Calculated properties

Task: estimate the r2SCAN result for InBPSb (space group R3m).
Answer: formation energy from the elements 0.03 eV per atom

Q: What does PET-MAD-S 1.6 (machine-learned potential) give for Hg₂Sb₂Te₅ (space group P-3m1) (P-3m1 order with 43% unlike pairs)?
A: The formation energy from the elements is -0.09 eV per atom.